DFT results

1. ScInSb2S6 in R3m: optB88-vdW (remark: doubtful: it includes the strain energy of another functional's geometry) enthalpy of formation -0.87 eV atom⁻¹
2. Mg2CdZn2Se5 in R3m: vdW-DF-cx (remark: doubtful: it includes the strain energy of another functional's geometry) enthalpy of formation -0.85 eV atom⁻¹
3. VPd$_2$Au in #69: PET-OMat-S (machine-learned potential) enthalpy of formation -0.22 eV atom⁻¹
4. Mg$_2$CdZnS$_4$ in #121: hybrid DFT (HSE06) enthalpy of formation -1.22 eV atom⁻¹
5. MgCu3B in Amm2: MACE-MPA-0 (machine-learned potential) enthalpy of formation 0.18 eV atom⁻¹
6. CdAl$_4$As$_4$Se in #160: DFT (LDA) (remark: doubtful: it includes the strain energy of another functional's geometry) enthalpy of formation -0.50 eV atom⁻¹
7. CuGaS2 in Cc: DFT (PBEsol) (remark: doubtful: it relaxed to a cell whose proportions differ from the given one's by over 8%) enthalpy of formation -0.62 eV atom⁻¹
8. ScBr$_2$Cl in #12: vdW-DF2 enthalpy of formation -2.17 eV atom⁻¹
9. Na$_2$H$_2$ClF$_3$ in #6: DFT (r2SCAN) enthalpy of formation -2.09 eV atom⁻¹
10. Rb$_2$SeCl$_4$I$_2$ in #87: DFT (r2SCAN) enthalpy of formation -1.18 eV atom⁻¹
11. Ra$_4$BiP$_3$H$_4$ in #160: r2SCAN+rVV10 (remark: doubtful: it includes the strain energy of another functional's geometry) enthalpy of formation -0.72 eV atom⁻¹
12. NaLiSe in #131: SCAN+rVV10 enthalpy of formation -1.28 eV atom⁻¹
13. LiTaOsSi in F-43m: MS2 enthalpy of formation -0.36 eV atom⁻¹
14. Nb$_3$Ru$_6$InGa$_2$ in #71: DFT (PBEsol) enthalpy of formation -0.41 eV atom⁻¹
15. CaTiO$_3$ in #148: DFT (r2SCAN) enthalpy of formation -3.43 eV atom⁻¹; vs experiment: CaTiO3 (Pnma): formation enthalpy = -397.4 kcal/mol
16. Pd$_2$AuZn$_6$ in #189: MACE-MPA-0 (machine-learned potential) enthalpy of formation -0.29 eV atom⁻¹